First-principles data

2H Cu3Al martensite (100), 8.3 Å film | DFT-LDA | workfunction: 5.1 eV
Al8 Ta1 Ti3 (space group Cm, monoclinic), neutral N_i center, 24-atom cell, from the pure elements | PET-MAD-S 1.6 (machine-learned potential) | defect formation energy: -1.1 eV
Cd1 Mn2 Si1 (110) (space group P4/mmm, tetragonal), 7.7 Å film | rVV10 | net magnetic moment μ: 1.2 μB per atom
Ge1 Ni1, slab model of the (001) surface, about 9 Å thick, with Al for the outermost Ge | DFT (PBE) | workfunction: 4.0 eV
Si1 Sn3 (11-20) (space group R3m, rhombohedral), 6.7 Å film, hydrogen-capped | DFT (PBE) | slab thickness between the outermost non-H nuclei: 4.609 angstrom | shortest distance between non-H atoms: 2.613 angstrom
Ca2 Ge1 O4 (space group P2_1/c, monoclinic), Cl_O center (site 2 of 4), 1 in 16 | DFT (PBEsol) | substitutional energy: 3.6 eV
Al1 Ti1 (11-20) (space group P-6m2, hexagonal), 10.1 Å film | DFT (PBE) | surface energy γ: 1.5 J m-2
Co2 Ni1 Pt1 (space group Pmmm, orthorhombic) | DFT (PBEsol) | mean density of states in a window of roughly ±0.4 eV centred on EF: 1.146 states/eV per atom | near-EF spin polarization: -63.69 % | largest single-site spin moment (m_max): 1.791 μ_B
B2 In1 N3, freestanding sheet | PBE+D3(BJ) | electron affinity (EA): 1.7 eV
Al2MnCu (space group P4/mmm), (110) surface, 8.0 Å film | DFT (PBE) | mean density of states in a window of roughly ±0.2 eV centred on EF: 0.559 states/eV per atom | near-EF spin polarization: -16.63 % | largest single-site spin moment (m_max): 3.063 μ_B
Mo4 Ti3 (110) (space group C2/m, monoclinic), 4.2 Å film | optB88-vdW (remark: doubtful: it includes the strain energy of another functional's geometry) | surface energy γ: 2.6 J m-2
C4 Ti3 W1 (space group R-3m, rhombohedral) | DFT (PBE) | mean density of states in a window of roughly ±0.4 eV centred on EF: 0.286 states/eV per atom